| crystal | case | method | remark | result |
|---|---|---|---|---|
| Mo(111) with one Mo atom 5.2 Å below the surface replaced by Ru | - | RPBE on rescaled rev-vdW-DF2 geometries | the same calculation in rev-vdW-DF2 missed its lab check on pure metals | substitution energy (Ru taken from solid Ru, Mo returned to solid Mo) 0.55 eV |
| Mo in place of one Al atom in the top plane of the Al/Rh-terminated RhAl(110) surface | - | RPBE on rescaled rev-vdW-DF2 geometries | the same calculation in rev-vdW-DF2 missed its lab check on pure metals | substitution energy (Mo taken from solid Mo, Al returned to solid Al) 2.84 eV; segregation energy (from the like site 4.3 Å deep, negative if this site is favored) -0.53 eV |
| Cu(111) with one Cu atom 4.1 Å below the surface replaced by Ta | - | RPBE on rescaled rev-vdW-DF2 geometries | the same calculation in rev-vdW-DF2 missed its lab check on pure metals | substitution energy (Ta taken from solid Ta, Cu returned to solid Cu) 1.16 eV |
| As_Ti in TiSi2(111) (C54 phase, Si-terminated, site depth 4.7 Å) | shortest axis a, longest axis c | r²SCAN+rVV10 on rescaled rev-vdW-DF2 geometries | the same calculation in rev-vdW-DF2 missed its lab check on pure metals; the clean surface is partly reconstructed | substitution energy (As taken from gaseous AsH3 minus 3/2 H2, Ti returned to solid Ti) 4.09 eV |
| C in place of one Al atom 2.1 Å below the Al/Co-terminated CoAl(110) surface | C relaxes off the site | r²SCAN+rVV10 on rescaled rev-vdW-DF2 geometries | the same calculation in rev-vdW-DF2 missed its lab check on pure metals; the slab may have a lower magnetic state | substitution energy (C taken from gaseous CH4 minus 2 H2, Al returned to solid Al) 4.47 eV; segregation energy (from the like site 4.1 Å deep, negative if this site is favored) -1.04 eV |
| Ag in place of one Ti atom 4.2 Å below the Al-terminated γ-TiAl(110) surface | indices of the four-atom cell | BEEF-vdW on rescaled rev-vdW-DF2 geometries | the same calculation in rev-vdW-DF2 missed its lab check on pure metals | substitution energy (Ag taken from solid Ag, Ti returned to solid Ti) 0.98 eV |
| Ge in place of one N atom 4.8 Å below the N-terminated ε-TaN(10-11) surface | - | BEEF-vdW on rescaled rev-vdW-DF2 geometries | the same calculation in rev-vdW-DF2 missed its lab check on pure metals | substitution energy (Ge taken from solid Ge, N returned to gaseous NH3 minus 3/2 H2) 6.19 eV |
| Ru in place of one Ni atom 2.0 Å below the ferromagnetic Ni(111) surface | - | rev-vdW-DF2 | this method missed its lab check on pure metals | substitution energy (Ru taken from solid Ru, Ni returned to ferromagnetic solid Ni) 0.50 eV; segregation energy (from the like site 4.0 Å deep, negative if this site is favored) -0.02 eV |